With DFT-PBEsol, we obtain for IrRh2Co9 [P-62m, #189] ((0001) in-plane biaxial strain of +2.25%, no out-of-plane cell relaxation) a spin polarization around the Fermi energy of -35.08 % and a max. atomic spin moment m_s of 1.821 Bohr magnetons.

Calculations on Cs2TlVF6 [Fm-3m, #225] with DFT (LDA) yield a spin polarization around the Fermi energy of 100 % and a max. atomic spin moment m_s of 1.786 Bohr magnetons.

Calculations on TaCoIr [Imma, #74] with vdW-DF-cx (remark: doubtful: the smearing may have much effect on the result) yield a spin polarization around the Fermi energy of -1.55 % and a max. atomic spin moment m_s of 0.082 Bohr magnetons.

With rev-vdW-DF2, we obtain for VSn2S6 [P-3m1, #164] (P = 2 GPa) a spin polarization around the Fermi energy of 79.67 % and a max. atomic spin moment m_s of 1.158 Bohr magnetons.

With DFT-PBE, we obtain for Ni2Si [Fm-3m, #225] (at the lattice parameters of Pd2Si) a spin polarization around the Fermi energy of 3.35 %.

Calculations on a nanosheet of ZrVSe2Te2 with WC yield a spin polarization around the Fermi energy of 62.82 % and a max. atomic spin moment m_s of 1.265 Bohr magnetons.

Calculations on ErSi2 [P6/mmm] (-1% uniaxial strain along [0001]) with DFT-PBEsol yield a spin polarization around the Fermi energy of -84.09 %, a max. atomic spin moment m_s of 2.409 Bohr magnetons and a uniaxial stress (+ tensile, − compressive) of -1.091 GPa.

With DFT-PBE, we obtain for Fe3O5 [Amm2, #38] a spin polarization around the Fermi energy of -37.30 % and a max. atomic spin moment m_s of 3.462 Bohr magnetons.

Calculations on HfVO4 [P21/c, #14] (-0.8% [010] uniaxial strain) with DFT-PBEsol (remark: doubtful: the average over energy may be far from the value at the Fermi level itself, and can even change the other way) yield a spin polarization around the Fermi energy of 95.64 %.

Calculations on a nanosheet of VSSe with RPBE yield a spin polarization around the Fermi energy of -3.37 %.

With PW91, we obtain for Heusler MnNi2Si a spin polarization around the Fermi energy of -26.10 % and a max. atomic spin moment m_s of 3.140 Bohr magnetons.

Calculations on SrCaIrO4 [I4mm] with DFT-PBE (remark: doubtful) yield a spin polarization around the Fermi energy of -16.78 %.